DFT results

With r²SCAN, we obtain for a stack of monoclinic HfO2(010) between W(110) electrodes (interface number 2) (remark: one small model of the interface) a number of W-Hf bonds per unit area across the electrode/oxide interface of 4.7 per nm², an average length of interfacial W-Hf bonds between electrode and oxide of 3.08 Å, a number of W-O bonds per unit area across the electrode/oxide interface of 13.1 per nm² and an average length of interfacial W-O bonds between electrode and oxide of 2.15 Å.